First-principles data

DFT (r2SCAN) predicts that BeHg2Te3 (Cmc21, No. 36) has a hole effective mass (harmonic mean over directions) of 0.173 m0.
rVV10 predicts that S2Se2Te2Ti3 (P3m1, No. 156) has a mean density of states in a window of roughly ±0.2 eV centred on EF of 0.427 states/eV per atom, a GH of 20.47 GPa, a Young's modulus (Voigt–Reuss–Hill average) of 51.60 GPa, an elastic constant C11 of 97.70 GPa, an elastic constant C12 of 27.11 GPa and an elastic constant C13 of 14.68 GPa.
DFT (r2SCAN) gives ClFO6S2Sc2 (Pm, No. 6) a minimum optical phonon frequency ω_min at the Γ point (imaginary modes negative) of 70.47 cm^-1, an average high-frequency dielectric constant of 3.027 and a polarization-averaged long-wavelength refractive index of 1.740.
DFT-PBEsol predicts that HfScZn2 (Fm-3m, No. 225) (constrained to the HfTiZn2 lattice) (remark: without LO-TO splitting) has a top zone-centre optical mode of 264 cm^-1.
r2SCAN+SOC gives BiBr6CsIn2 (R3, No. 146) a formation enthalpy of -1.10 eV/atom.
DFT-PBEsol predicts that Ca2AuBi (Fm-3m) (-0.75% biaxial strain in the (001) plane) has an E_strained − E_unstrained of 1.059 meV per atom and a direction-averaged in-plane stress σip (positive for tension) of -0.812 GPa.
DFT-PBEsol gives NaCd2InSe3S (Cm) (on the lattice of NaCd2GaSe3S) (remark: doubtful) an average high-frequency dielectric constant of 6.335 and a polarization-averaged long-wavelength refractive index of 2.517.
rVV10 predicts that NbSe8Sn3 (P2/m, No. 10) has a cell volume per atom of 26.3 Å³/atom.
DD-r2SCANH predicts that CrF6InPb (P3, No. 143) has a largest atomic spin magnetic moment of 2.900 μ_B.
hybrid DFT (HSE06) predicts that CdN2W (P63mc, No. 186) has a mean density of states in a window of roughly ±0.2 eV centred on EF of 0.113 states/eV per atom.
DFT (r2SCAN) predicts that AlRhRu (Cmcm, No. 63) (remark: without LO-TO splitting) has a top zone-centre optical mode of 352 cm^-1.
MS0 predicts that Sn2SrTe3 (P-3m1, No. 164) has a hole effective mass (harmonic mean over directions) of 0.169 m0.
DSH predicts that Cs2HgTe (Fm-3m, No. 225) has a calculated smallest direct gap of 3.056 eV.
WC predicts that CdPtW (P4/nmm, No. 129) has a calculated energy gap of 0.00 eV.
DFT (r2SCAN) gives AlAuGa2Sb4 (C2/m, No. 12) a ρ of 7.347 g/cm3, an avg. NN distance rNN of 2.833 Å, an a of 14.86 Å, a b-axis length of 4.118 Å, a unit cell dimension c of 7.105 Å and a cell angle beta (conventional cell) of 117.9 °.
As measured, unstrained SrHfO3 (cubic perovskite, Pm-3m) has a band gap of 6.1 eV. DFT-PBEsol predicts that tetragonal SrHfO3 (I4/mcm) (+1.5% biaxial strain in the (100) plane) has a calculated energy gap of 3.88 eV.
hybrid DFT (HSE06) gives AcCuF6 (C2/m, No. 12) (P = 10 GPa) an a of 6.023 Å, a b-axis length of 6.960 Å, a unit cell dimension c of 4.600 Å, a ρ of 7.141 g/cm3, an avg. NN distance rNN of 1.937 Å and a minimum first-shell coordination distance d_min of Ac of 2.572 Å.
r2SCAN+SOC gives As3Ga3InSb (Pm, No. 6) (remark: doubtful: it includes the strain energy of another functional's geometry) a formation enthalpy of -0.36 eV/atom.
SevenNet-0 (machine-learned potential) predicts that CoO6Pt3 (Cmmm, No. 65) (P = 4 GPa) (remark: not the ground state) has a cell volume per atom of 11.4 Å³/atom.
DFT (r2SCAN) gives Ba3N2S2Sr2 (Cm, No. 8) a ρ of 4.416 g/cm3, an avg. NN distance rNN of 2.741 Å, an a of 14.76 Å, a b-axis length of 4.971 Å, a unit cell dimension c of 8.397 Å and a cell angle beta (conventional cell) of 124.0 °.
DFT (r2SCAN) gives ScIn2AlN4 (R-3m) a cell volume per atom of 11.3 Å³/atom.
vdW-DF3-opt2 gives C3MoVW (P-6, No. 174) a cell volume per atom of 10.0 Å³/atom.
WC gives AlAs5B4 (R3m, No. 160) (remark: doubtful: it includes the strain energy of another functional's geometry) a formation enthalpy of 0.04 eV/atom.
HSE06+D3(BJ) predicts that Gd2In2SSe5 (Cm, No. 8) has a cell volume per atom of 27.3 Å³/atom.
TPSS gives TaNbMo2C2 (P3m1) a mean density of states in a window of roughly ±0.2 eV centred on EF of 0.365 states/eV per atom.
hybrid DFT (HSE06) gives GaNi2Ti3 (P4/mmm, No. 123) a formation enthalpy of -0.35 eV/atom.
DFT-PBEsol predicts that NiPt3Si8 (Pm-3m, No. 221) has a bulk modulus B of 155 GPa.
TM predicts that BaMg3O4 (Cmmm) has a formation enthalpy of -2.40 eV/atom.
DFT-PBEsol predicts that Al2GaP3 (P3m1, No. 156) (+1% [0001] uniaxial strain) has a mean transverse strain ε_trans of -0.204 %.
PET-OMat-S (machine-learned potential) gives NbAuLi (Cmme) (at 9 GPa) a minimum optical phonon frequency ω_min at the Γ point (imaginary modes negative) of 38.92 cm^-1.
DD-RSH-CAM gives Mg3O4Zn (P4/nmm, No. 129) a calculated smallest direct gap of 6.912 eV.
PBEsol+SOC gives Se3TeV2 (P-6m2, No. 187) a mean density of states in a window of roughly ±0.4 eV centred on EF of 0.551 states/eV per atom, a largest atomic spin magnetic moment of 0.954 μ_B and a magnitude of the largest atomic orbital magnetic moment of 0.014 μ_B.